Computed values

Crystal; System; Functional; Remark; Segregation energy from its most stable site in bulk Ru (negative if bound) [eV]
interstitial C at the asymmetric 70° grain boundary (10 -6 -4 1)/(8 -6 -2 -9) in hcp Ru; site ranked 39 of 94 from the most stable by a learned potential, 0.99 solute atoms per nm²; DFT (PBEsol); not checked against measurements; -0.77